[r2SCAN+rVV10] orthorhombic Li2SiTeS2(100) (Cmc21), against: water (remark: about 0.6 eV more on a face of like energy): semilocal ionisation energy = 5.61 eV, semilocal electron affinity = 2.88 eV
[r²SCAN] Cs2Pb2O3 (P-1), (110) surface (remark: about 0.6 eV more on a face of like energy): semilocal ionisation energy = 3.45 eV, semilocal electron affinity = 0.69 eV
[r2SCAN+rVV10] tetragonal WMg3N4(101) (I-42m) (remark: about 2.0 eV more on a face of like energy): semilocal ionisation energy = 4.43 eV, semilocal electron affinity = 1.01 eV
[r2SCAN+rVV10] ZnPd(BO3)2 (P21/c), (100) surface: semilocal ionisation energy = 7.64 eV, semilocal electron affinity = 6.58 eV
[r2SCAN+rVV10] half-Heusler ZrFeTe(110): semilocal ionisation energy = 3.69 eV, semilocal electron affinity = 2.33 eV
[r²SCAN] phenacite-type Ge3N4(11-20): semilocal ionisation energy = 6.40 eV, semilocal electron affinity = 3.69 eV
[r2SCAN+rVV10] rhombohedral Zn6BiIO12(11-20) (R-3): semilocal ionisation energy = 6.84 eV, semilocal electron affinity = 5.49 eV
[r2SCAN+rVV10] rhombohedral Th3Sr2Na2N6(0001) (R-3m): semilocal ionisation energy = 1.88 eV, semilocal electron affinity = 0.38 eV
[r2SCAN+rVV10] monoclinic TaBiNa2O6(010) (P21/c): semilocal ionisation energy = 6.71 eV, semilocal electron affinity = 4.83 eV
[r2SCAN+rVV10] tetragonal Al2CsSbTe2(001) (P42/mmc): semilocal ionisation energy = 1.73 eV, semilocal electron affinity = 0.40 eV
[r2SCAN+rVV10] orthorhombic ZrBaSe3(101) (Pnma), against: TiO2: semilocal ionisation energy = 5.05 eV, semilocal electron affinity = 4.45 eV
[r2SCAN+rVV10] BaSrTe2 (R-3m), (10-14) surface: semilocal ionisation energy = 4.63 eV, semilocal electron affinity = 2.69 eV
[r2SCAN+rVV10] hexagonal SnP2O7(21-30) (P63/m): semilocal ionisation energy = 10.38 eV, semilocal electron affinity = 5.22 eV
[r2SCAN+rVV10] Cs2KNa4SbTe2 (I4/mmm), (001) surface: semilocal ionisation energy = 1.87 eV, semilocal electron affinity = 0.15 eV
[r2SCAN+rVV10] BSe (P-3m1), (0001) surface: semilocal ionisation energy = 4.80 eV, semilocal electron affinity = 2.91 eV
[r2SCAN+rVV10] monoclinic Zn3CdO4(100) (P21): semilocal ionisation energy = 6.00 eV, semilocal electron affinity = 5.24 eV